Computed values

Q: What does r2SCAN give for the substitutional-interstitial Si-O pair (Si on the Cu site) in copper (Fm-3m) (108-site supercell, 1.67 Å apart, sharing no host neighbours, O beside 4 Cu) (remark: not checked against measurements)?
A: The Eb (positive if bound) is 0.644 eV.